DFT (r2SCAN) run on BiAg6Au2 (space group Immm, #71), [100]–[001] shear strain: +0.75% (remark: doubtful) finished: density of states within about 0.2 eV of the Fermi energy = 0.245 states/eV per atom
MS0 run on NiCo4 (space group I4/mmm) finished: density of states within about 0.2 eV of the Fermi energy = 0.698 states/eV per atom, spin polarisation of the electronic states near the Fermi level = -56.49 %, maximum atom-resolved spin moment = 1.779 Bohr magnetons